First-principles data

[PBEsol + Boltzmann transport with a constant relaxation time] monoclinic Os4Al13 in C2/m, crystal structure from r²SCAN, cell edges b, c, a in order of increasing length (remark: the same calculation in r2SCAN missed its lab check on Hall coefficients for a constant mean free path; so anisotropic that a polycrystal's value can lie far from the mean): orientation-averaged normal Hall coefficient at 295 K (low field, negative for n-type conduction) = 8.45 ×10⁻¹⁰ m³/C
[HSE06 + Boltzmann transport with a constant mean free path] antiperovskite Sc3AlC, at the r2SCAN equilibrium geometry (remark: the same calculation in r2SCAN missed its lab check; its Fermi surface is small, so slight doping could change this greatly): ordinary Hall coefficient for ωcτ ≪ 1 at 295 K (RH < 0 for electrons) = -110 ×10⁻¹⁰ m³/C
[RPBE + Boltzmann transport with electron-phonon scattering] orthorhombic scandium monogermanide in Cmcm, lattice parameters ordered b > a > c (remark: the same calculation in r2SCAN missed its lab check on Hall coefficients for a constant mean free path; so anisotropic that a polycrystal's value can lie far from the mean): ordinary Hall coefficient for B ∥ a and ωcτ ≪ 1 at 295 K (RH < 0 for electrons) = -0.696 ×10⁻¹⁰ m³/C, ordinary low-field Hall coefficient RH for B ∥ b at 295 K (negative for electrons) = 4.40 ×10⁻¹⁰ m³/C, low-field ordinary RH (295 K, H ∥ c) = 12.0 ×10⁻¹⁰ m³/C, orientation-averaged normal Hall coefficient at 295 K (low field, negative for n-type conduction) = 5.25 ×10⁻¹⁰ m³/C, Hall mobility μH limited by electron-phonon scattering (T = 295 K, from orientationally averaged quantities) = 22 cm2/V·s
[r2SCAN + Boltzmann transport with a constant relaxation time] orthorhombic NbPdSi in Pnma, r2SCAN-optimized geometry with lattice parameters b < a < c (remark: this method missed its lab check on Hall coefficients for a constant mean free path): ordinary Hall coefficient for B ∥ a and ωcτ ≪ 1 at 295 K (RH < 0 for electrons) = -4.10 ×10⁻¹⁰ m³/C, ordinary low-field Hall coefficient RH for B ∥ b at 295 K (negative for electrons) = -6.34 ×10⁻¹⁰ m³/C, low-field ordinary RH (295 K, H ∥ c) = -3.16 ×10⁻¹⁰ m³/C, orientation-averaged normal Hall coefficient at 295 K (low field, negative for n-type conduction) = -4.54 ×10⁻¹⁰ m³/C
[PBEsol + Boltzmann transport with electron-phonon scattering] orthorhombic LiRh3 in Imm2, b > c > a (remark: the same calculation in r2SCAN missed its lab check on Hall coefficients for a constant mean free path; so anisotropic that a polycrystal's value can lie far from the mean): ordinary Hall coefficient for B ∥ a and ωcτ ≪ 1 at 295 K (RH < 0 for electrons) = 1.13 ×10⁻¹⁰ m³/C, ordinary low-field Hall coefficient RH for B ∥ b at 295 K (negative for electrons) = 1.21 ×10⁻¹⁰ m³/C, low-field ordinary RH (295 K, H ∥ c) = 1.67 ×10⁻¹⁰ m³/C, orientation-averaged normal Hall coefficient at 295 K (low field, negative for n-type conduction) = 1.34 ×10⁻¹⁰ m³/C, Hall mobility μH limited by electron-phonon scattering (T = 295 K, from orientationally averaged quantities) = 12 cm2/V·s
[r2SCAN+SOC + Boltzmann transport with a constant mean free path] Li2BaSi in Pmmn, r2SCAN structure, axes a < c < b (remark: the same calculation in r2SCAN missed its lab check; its Fermi surface is small, so slight doping could change this greatly; the mean Hall coefficient's sign depends on the scattering that is assumed; so anisotropic that a polycrystal's value can lie far from the mean): ordinary Hall coefficient for B ∥ a and ωcτ ≪ 1 at 295 K (RH < 0 for electrons) = -114 ×10⁻¹⁰ m³/C, ordinary low-field Hall coefficient RH for B ∥ b at 295 K (negative for electrons) = -132 ×10⁻¹⁰ m³/C, low-field ordinary RH (295 K, H ∥ c) = 282 ×10⁻¹⁰ m³/C, orientation-averaged normal Hall coefficient at 295 K (low field, negative for n-type conduction) = 12.1 ×10⁻¹⁰ m³/C
[r2SCAN+SOC + Boltzmann transport with a constant relaxation time] orthorhombic Hf3AlN in Cmcm, r2SCAN cell and atomic positions, with b > c > a (remark: the same calculation in r2SCAN missed its lab check on Hall coefficients for a constant mean free path; so anisotropic that a polycrystal's value can lie far from the mean): ordinary Hall coefficient for B ∥ a and ωcτ ≪ 1 at 295 K (RH < 0 for electrons) = 13.2 ×10⁻¹⁰ m³/C, ordinary low-field Hall coefficient RH for B ∥ b at 295 K (negative for electrons) = 0.809 ×10⁻¹⁰ m³/C, low-field ordinary RH (295 K, H ∥ c) = -2.33 ×10⁻¹⁰ m³/C, orientation-averaged normal Hall coefficient at 295 K (low field, negative for n-type conduction) = 3.91 ×10⁻¹⁰ m³/C
[r2SCAN + Boltzmann transport with a constant relaxation time] tetragonal LiPdH in P4/mmm, at the r2SCAN equilibrium geometry (remark: this method missed its lab check on Hall coefficients for a constant mean free path; a component's sign depends on the scattering that is assumed): ordinary Hall coefficient for B ∥ a and ωcτ ≪ 1 at 295 K (RH < 0 for electrons) = -1.60 ×10⁻¹⁰ m³/C, low-field ordinary RH (295 K, H ∥ c) = 3.02 ×10⁻¹⁰ m³/C, orientation-averaged normal Hall coefficient at 295 K (low field, negative for n-type conduction) = -0.056 ×10⁻¹⁰ m³/C
[r2SCAN + Boltzmann transport with a constant mean free path] cubic Cu2HfIn in Fm-3m, at the r2SCAN equilibrium geometry (remark: this method missed its lab check): ordinary Hall coefficient for ωcτ ≪ 1 at 295 K (RH < 0 for electrons) = -2.56 ×10⁻¹⁰ m³/C
[PBEsol + Boltzmann transport with a constant relaxation time] ZrCo3B2 in R-3m, r2SCAN structure (remark: the same calculation in r2SCAN missed its lab check on Hall coefficients for a constant mean free path; so anisotropic that a polycrystal's value can lie far from the mean): ordinary Hall coefficient for B ∥ a and ωcτ ≪ 1 at 295 K (RH < 0 for electrons) = 3.96 ×10⁻¹⁰ m³/C, low-field ordinary RH (295 K, H ∥ c) = -3.42 ×10⁻¹⁰ m³/C, orientation-averaged normal Hall coefficient at 295 K (low field, negative for n-type conduction) = 1.50 ×10⁻¹⁰ m³/C
[HSE06 + Boltzmann transport with a constant relaxation time] orthorhombic YRhGe in Pnma, r2SCAN-optimized geometry with lattice parameters b < a < c (remark: the same calculation in r2SCAN missed its lab check on Hall coefficients for a constant mean free path): ordinary Hall coefficient for B ∥ a and ωcτ ≪ 1 at 295 K (RH < 0 for electrons) = 3.82 ×10⁻¹⁰ m³/C, ordinary low-field Hall coefficient RH for B ∥ b at 295 K (negative for electrons) = 2.88 ×10⁻¹⁰ m³/C, low-field ordinary RH (295 K, H ∥ c) = -2.76 ×10⁻¹⁰ m³/C, orientation-averaged normal Hall coefficient at 295 K (low field, negative for n-type conduction) = 1.31 ×10⁻¹⁰ m³/C
[PBEsol + Boltzmann transport with a constant relaxation time] orthorhombic YRhB4 in Pbam, r²SCAN meta-GGA geometry, axes labelled b, a, c from longest to shortest (remark: the same calculation in r2SCAN missed its lab check on Hall coefficients for a constant mean free path; the mean Hall coefficient's sign depends on the scattering that is assumed): ordinary Hall coefficient for B ∥ a and ωcτ ≪ 1 at 295 K (RH < 0 for electrons) = 2.48 ×10⁻¹⁰ m³/C, ordinary low-field Hall coefficient RH for B ∥ b at 295 K (negative for electrons) = 5.30 ×10⁻¹⁰ m³/C, low-field ordinary RH (295 K, H ∥ c) = -5.27 ×10⁻¹⁰ m³/C, orientation-averaged normal Hall coefficient at 295 K (low field, negative for n-type conduction) = 0.841 ×10⁻¹⁰ m³/C